crystal  method  remark  result
In0.375Al0.625N/GaN interface on GaN(10−10)  HSE06 + SOC  the electron barrier from the first layer into the second missed its lab check  conduction band offset ΔEc (positive if lower in In0.375Al0.625N) 0.400 eV
Si0.75Ge0.25/Si0.90625Sn0.09375 interface on Si0.75Ge0.25(110)  HSE06 + SOC  the electron barrier from the first layer into the second missed its lab check  conduction band offset ΔEc (positive if lower in Si0.75Ge0.25) -0.120 eV; valence band offset ΔEv (positive if lower in Si0.90625Sn0.09375) -0.079 eV; calculated energy gap of Si0.90625Sn0.09375 0.852 eV